First-principles data

Q: What does PBEsol give for the band of the Si-O stretch of O bonded to Hf and Si (mixed with the Hf-O stretch of O bonded to Hf and Si; one mode per cell) at the reacting site before the step Hf-O-H* + TiCl4 → Hf-O-TiCl3* + HCl (earlier: HfCl4 binds at O-H and loses Cl as HCl, then H2O replaces the grafted group's Cl with OH, releasing HCl (three times)) on α-cristobalite SiO2(101) with a single-silanol density of 4.9 nm⁻² (A_cell = 1.6 nm²) (remark: such values missed their lab check in r2SCAN+rVV10)?
A: The harmonic wavenumber is 1037 cm-1.